Computed values

We ran DFT (PBEsol) on ordered chalcopyrite ZnSnP2 and found that its lattice constant a is 5.628 Å and its lattice constant c is 11.26 Å. When ZnSnP2 (I-42d) is measured, a = 5.65, c = 11.3 Å (chalcopyrite, 298 K).